First-principles data

transition-state theory on r²SCAN+rVV10 (no better than guessing on published processes) run on amorphous MoO3 with 4.1 OH per nm² (a model of molybdenum's native oxide) versus methylated amorphous SiO2 (a model of SiOCH), with 2.8 Si-CH3 and 1.4 OH per nm², initial uptake of bis(ethylcyclopentadienyl)ruthenium with no inhibitor, partial pressure of the precursor: 10 Pa (remark: this method missed its lab check on sticking probabilities; first steps on ideal surfaces, not a film's selectivity; one patch of a glass that a learned potential made; the slab may have a lower form; this approach missed its lab check on selectivity; uptake on SiOCH may be too high) finished: lg of the uptake rate on surface-oxidised Mo relative to that on SiOCH, at 350 °C = 10.7